crystal  symmetry  method  remark  result
VRuGa  I4mm  MACE-MPA-0 (machine-learned potential)  -  shear modulus (VRH average) 67.48 GPa; isotropic Young's modulus in the Voigt–Reuss–Hill (VRH) scheme 182.0 GPa; stiffness matrix element C11 233.3 GPa; stiffness matrix element C12 178.7 GPa; stiffness matrix element C13 177.8 GPa; stiffness matrix element C33 271.2 GPa
HfW2TiSi4  Pm  MACE-MPA-0 (machine-learned potential)  doubtful: it relaxed to a cell whose proportions differ from the given one's by over 8%  shear modulus (VRH average) 68.00 GPa; isotropic Young's modulus in the Voigt–Reuss–Hill (VRH) scheme 179.3 GPa; Poisson's ratio (Voigt–Reuss–Hill average) 0.318; longitudinal sound speed in the polycrystalline material 5.112 km/s; v_t (polycrystal) 2.639 km/s; Debye temperature from elastic wave velocities 356.5 K